When As substituting for Co in C15 NbCo2 (Fd-3m) (1 in 16) is calculated with r²SCAN-L (remark: doubtful: it includes the strain energy of another functional's geometry), the substitutional energy is -0.99 eV.
When ordered Ge0.5Si4.5C (Pmm2) is calculated with HISS, the near-Fermi-level density of states (DOS, window half-width ≈ 0.4 eV) is 0.008 states/eV per atom.